With DFT-PBEsol, we obtain for CsCl-type CoSi in Pm-3m (+0.5% uniaxial strain along [001]) a net moment of 0.24 μB/atom.

With LDA+U, we obtain for tetragonal PdFeOTe in P4/nmm (at 4.5 GPa) a net moment of 1.02 μB/atom.

Calculations on cubic MnAl in Pm-3m (+0.8% biaxial strain in the (110) plane) with DFT-PBEsol yield a net moment of 0.93 μB/atom.

Calculations on rhombohedral Cu2Al3GaO8 in R-3m with DFT (r2SCAN) yield a net moment of 0.14 μB/atom.

Calculations on tetragonal Sr3V2O6 in I4/mmm with BEEF-vdW yield a net moment of 0.33 μB/atom.

Calculations on rhombohedral Cu2WBr6 in R-3 with HLE17 (remark: doubtful: a missing or small moment may come from starting with too little spin, or none) yield a net moment of 0.00 μB/atom.

Calculations on cubic MnAu2Ga in Fm-3m (+2.4% uniaxial strain along [110]) with BLYP yield a net moment of 0.99 μB/atom.

With hybrid DFT (HSE06), we obtain for Au2CrO2 in P-3m1 (on the lattice of Ag2CrO2) a net moment of 0.59 μB/atom.

Calculations on tetragonal NaTbO2 in I41/amd (+0.5% biaxial strain in the (001) plane) with PBEsol+SOC yield a net moment of 1.48 μB/atom.

Calculations on CoNiZn2 in P4/mmm with PBEsol+SOC yield a net moment of 0.24 μB/atom.

With DFT-PBEsol, we obtain for monoclinic Mg2Sc2MoWO8 in C2/m (-0.75% uniaxial strain along [010]) (remark: not the ground state) a net moment of 0.00 μB/atom.

With HISS, we obtain for Hf3Fe2CoPt6 in C2/m a net moment of 0.59 μB/atom.

With HISS, we obtain for Pt2RhCu3 in P4/mmm a net moment of 0.27 μB/atom.

With PBEsol+SOC, we obtain for Co4GeSi in P4/mmm a net moment of 0.18 μB/atom.

Calculations on Zr2VN3 in Immm with DFT-PBEsol yield a net moment of 0.20 μB/atom.

With DFT (r2SCAN), we obtain for rhombohedral BaCrF6 in R-3m (at 4 GPa) a net moment of 0.25 μB/atom.

With hybrid DFT (HSE06), we obtain for NiPtBr6 in R-3 (remark: not the ground state) a net moment of 0.25 μB/atom.

Calculations on rhombohedral Y2VCu3 in R-3m (on the lattice of Y2VIr3) with DFT (r2SCAN) yield a net moment of 0.61 μB/atom.

Calculations on triclinic CuV2O6 in P-1 with PBEsol+U yield a net moment of 0.11 μB/atom.

Calculations on trigonal BaIrSiO6 in P312 (-1% uniaxial strain along [11-20]) with DFT-PBEsol yield a net moment of 0.14 μB/atom.

With PBEsol+SOC, we obtain for Ni9Cu2Ag in C2/m a net moment of 0.41 μB/atom.

Calculations on cubic MoCd4 in Im-3m with optB86b-vdW+SOC yield a net moment of 0.45 μB/atom.

With rSCAN, we obtain for orthorhombic MgVO3 in Cmcm (-3% uniaxial strain along [001]) a net moment of 0.20 μB/atom.

With SOGGA, we obtain for γ′-TiCo3 (+0.75% biaxial strain in the (001) plane) a net moment of 0.63 μB/atom.